| compound | space group | functional | N(E) within ~0.2 eV of EF [states/eV per atom] | Voigt–Reuss–Hill shear modulus [GPa] | polycrystalline Young's modulus (Hill) [GPa] | C11 [GPa] | C12 [GPa] | C13 [GPa] |
|---|---|---|---|---|---|---|---|---|
| Sr2CoAuC | No. 123 | hybrid DFT (HSE06) | 0.367 | 32.86 | 84.56 | 119.9 | 26.74 | 16.05 |